Q: What does r²SCAN+rVV10 give for tetraisopropoxohafnium adsorbed on a full inhibitor layer of aniline (bound by aniline → C6H6N* + ½ H2; 1.9 per nm²), less one molecule per cell, on bare ruthenium(0001) (slab cell with a surface area of 1.57 nm²) (remark: not checked against measurements)?
A: The molecular adsorption energy (negative if bound) is -2.79 eV.